Simulation summary

r2SCAN+rVV10 predicts that the reaction SiMe3(NMe2) → C5H14NSi* + H* (by C-H scission; SiMe3(NMe2) = (dimethylamino)trimethylsilane) on bare ruthenium(10$\bar{1}$0) (slab cell with a surface area of 0.92 nm²) (remark: not checked against measurements; r2SCAN+rVV10's magnetism here may be an artefact) has a reaction energy from the separated reactants to the adsorbed products, with the surface annealed of -2.36 eV. r2SCAN+rVV10 predicts that the reaction MoO2Cl2 → MoO2Cl* + Cl* at a full inhibitor layer of pyrrole (bound by pyrrole → C4H4N* + ½ H2; 4.6 per nm²) on bare Mo(110) (1.54 nm² cell) (remark: not checked against measurements; other bonds change too; the inhibitors move aside, over an unknown barrier) has a reaction energy with the products still adsorbed, referenced to the separated reactants of -1.36 eV.